DFT results

- ordered Pt$_{3}$Si$_{0.25}$Ge$_{0.75}$ [Cm, no. 8]: PET-OMat-S (machine-learned potential) ΔH$_{f}$ -0.4 eV/atom
- BaBi$_{2}$F$_{12}$ [P$\bar{1}$, no. 2], isolated sheet, 2 layers: r2SCAN+D3(BJ) m$_{e}$* 1.11 m_0
- δ-Al$_{3}$Pd$_{2}$, (11$\bar{2}$0) surface, 8.4 Å film: r2SCAN+D3(BJ) WF 4.8 eV
- Ga$_{2}$Se$_{2}$SrTe$_{2}$ [Cccm, no. 66], Sb atom occupying a Se lattice site (SbSe), 1 in 8: HSE06 (remark: doubtful: it includes the strain energy of another functional's geometry) substitutional energy 2.3 eV
- C$_{6}$NbSc$_{3}$Ta$_{2}$, thin (010)-oriented layer, about 14 Å thick ({11-20} on the underlying hexagonal axes), with Zr for the outermost Sc: HSE06 WF 3.8 eV
- FeCo4NiPd2 [Cm]: r2SCAN magnetic moment 1.5 μB per atom
- Nb$_{3}$Si$_{2}$ [P4/mbm, no. 127], Re atom occupying a Si lattice site (ReSi), 1 in 12: MN15-L near-Fermi-level density of states (DOS, window half-width ≈ 0.4 eV) 0.520 states/eV per atom
- Cr6GaAs [Pm-3], Hg substituting for Ga, 1 in 4: PBEsol+DMFT largest long-lived d-shell local moment in the paramagnetic state 0.227 μ_B, instantaneous d-shell moment (maximum over sites) 2.010 μ_B